First-principles data

Task: estimate the DFT (r2SCAN) result for one S atom captured by the Ta monovacancy in TaSi₂ (tantalum disilicide) (P6₂22, No. 180) (remark: not checked against measurements).
Answer: log10 of the vacancies per host atom needed to trap half of the S (100 °C) -52.3, log10 of the vacancies per host atom needed to trap half of the S (400 °C) -29.3 and log10 of the vacancies per host atom needed to trap half of the S (800 °C) -18.6